First-principles data

According to detailed balance with unit sticking on r2SCAN+rVV10//rev-vdW-DF2, AlH2F surface species on a NiAl(100) slab with aluminum termination (remark: the same calculation in rev-vdW-DF2 missed its lab check on binding energies) has a log10 of the desorption rate constant in s⁻¹ (200 °C) of -13.7, a log10 of the desorption rate constant in s⁻¹ (300 °C) of -8.4 and a log10 of the desorption rate constant in s⁻¹ (400 °C) of -4.7.
According to r2SCAN, a P vacancy near the interface of Al2O3 on In-terminated InP(001) (2.0 Å into the InP from interface 1, the upper cation-terminated (001) face of InP against Al2O3, at a site bonded to 4 In, Fermi level at the VBM of InP, against black P) (remark: one site in one model; includes a wider rearrangement of the stack; not converged with the cell's size; not checked against measurements) has a formation energy (charge -1) of 2.89 eV.